Simulation summary

With r2SCAN meta-GGA, we obtain for CdGaON (Pca21, #29) a density of 6.56 g/cm³, an energy above competing phases of 51 meV/atom and a cohesive energy of 3.82 eV/atom.
With r2SCANh, we obtain for Ca23HfSn4O32 (Amm2) a computed band gap of 2.35 eV.
Calculations on Cr9Si2O15(CH3)2(BO3) (P-1, #2) with r2SCAN+U+rVV10 yield an energy of formation of -1.98 eV/atom.
With r2SCAN meta-GGA, we obtain for a (113) slab of intermetallic W3Ni4Pd4 (C2/m, #12) (non-spin-polarized) a surface energy of 2.27 J/m2.
With r2SCAN meta-GGA, we obtain for intermetallic Pt3AgSn4 (P63/mmc, #194) a net moment of 0.00 μB/atom.
Calculations on a F-on-O substitution (FO) in tantalum oxyphosphate (TaO(PO4)) (Pnma, #62) with the study of a defect in HSE06 (with r2SCAN's lattice and size correction) yield a dopant donor level below the conduction-band bottom, by HSE06 of 0.25 eV and a defect's deepest level by HSE06, from the nearer band edge of 0.25 eV.
With r2SCAN meta-GGA, we obtain for intermetallic Co2TaAl (P4/mmm, #123) a density of 10.30 g/cm³, an energy above competing phases of 141 meV/atom, a cohesive energy of 5.61 eV/atom and a states at Fermi level of 0.35 per eV per atom.
With r2SCAN meta-GGA, we obtain for the (001) surface of NbMn6RuAs2 (P4mm) (slab: large) an adsorption energy of H by r2SCAN of -0.18 eV, an adsorption energy of S by r2SCAN of -1.20 eV and an adsorption energy of H less that of S by r2SCAN of 1.02 eV.
Calculations on lanthanum yttrium hafnium nitride (La2Y5Hf6N15) (Cm, #8) with r2SCAN meta-GGA yield a density of 8.62 g/cm³ and an energy above competing phases of 20 meV/atom.
With r2SCAN meta-GGA, we obtain for lanthanum scandium tungsten oxide (LaScW3O12) (P-1, #2) (non-spin-polarized) a density of 6.54 g/cm³ and a cohesive energy of 6.67 eV/atom.
With r2SCAN meta-GGA, we obtain for manganese rhenium oxide (MnReO5) (I-4, #82) a volume of 13.9 Å³/atom.
Calculations on Cu2CdSnTe2Se2 (Fmm2, #42) with HSE06 with spin-orbit coupling yield a computed band gap of 0.37 eV.
Calculations on lanthanum indium sulfide (LaIn3S6) (P21/m, #11) with the study of doping limits (r2SCAN, against HSE06's band edges) yield a n-type doping limit below the conduction-band bottom of -0.05 eV.
Calculations on Ti2CCl2 (R-3m, #166) with r2SCAN+rVV10 yield a barrier to sliding of 1.18 meV/Å² and a barrier to sliding, at the harder gap if there are two of 1.18 meV/Å².
Calculations on the (10-12) surface of Sc2TaN3 (P63/mmc) with r2SCAN meta-GGA yield a work function of 3.32 eV.
With r2SCAN meta-GGA, we obtain for lithium hafnium nitride (Li7Hf14N18) (C2/m, #12) a net moment of 0.00 μB/atom.
Calculations on magnesium zinc hafnium sulfide (MgZnHfS4) (P4122, #91) with r2SCAN+rVV10 yield a shear modulus of 36 GPa and a Young's modulus of 94 GPa.
With r2SCAN meta-GGA, we obtain for NaCuZnIn2Te5 (P212121) (remark: with most of the surface rearranged) a mean surface energy of the equilibrium shape of 0.30 J/m², a share of the equilibrium shape on its main form of face of 19 %, a flatness of the equilibrium shape of 1.02, an elongation of the equilibrium shape of 1.11, a sphericity of the equilibrium shape of 0.93 and a formation energy of a 5 nm particle of -0.457 eV per atom.
Calculations on Bi6Sc5IrTe6O36 (P321, #150) with r2SCAN meta-GGA yield an energy of formation of -1.83 eV/atom.
With r2SCAN+rVV10, we obtain for AlTa4Te4 (Pbam) a density of 8.85 g/cm³, an energy above competing phases of -6 meV/atom, a cohesive energy of 5.64 eV/atom and a states at Fermi level of 0.56 per eV per atom.
With HSEsol, we obtain for sodium plumbite (Na2PbO2) (Cmcm, #63) an energy of formation of -1.23 eV/atom.
Calculations on ruthenium gallium germanide (Ru2GaGe) (Fm-3m, #225) with r2SCAN meta-GGA yield a mean surface energy of the equilibrium shape of 1.69 J/m², a flatness of the equilibrium shape of 1, an elongation of the equilibrium shape of 1, a sphericity of the equilibrium shape of 0.92 and a formation energy of a 5 nm particle of -0.117 eV per atom.
Calculations on NiMnFeNbO6 (R3) with r2SCAN+rVV10 yield a largest atomic moment of 3.92 μB, a magnetisation of 0.22 T and a lead of parallel spins over the best other order of -186 meV per magnetic atom.
Calculations on Ta4Ir5Ga (P2/m) with r2SCAN meta-GGA yield a shear modulus of 93 GPa and a Young's modulus of 250 GPa.